1. As3SeS2Cl3 [P1], P1 order with 40% unlike pairs: PET-OMat-S (machine-learned potential) (remark: doubtful: it includes the strain energy of another functional's geometry) formation energy -0.35 eV/atom
2. AlW5Ta6 [Immm]: MACE-MPA-0 (machine-learned potential) formation energy -0.11 eV/atom